Calculated properties

Within r²SCAN, Ca at the Σ5 (310)[001] symmetric tilt grain boundary in fcc Cu (most stable site, one solute atom per 0.81 nm²) is found to have a closest Ca-Cu separation at the solute atom of 2.76 angstrom, a Bader charge on the Ca solute atom of 1.32 e and a Voronoi cell volume of the Ca solute of 16.0 Å^3.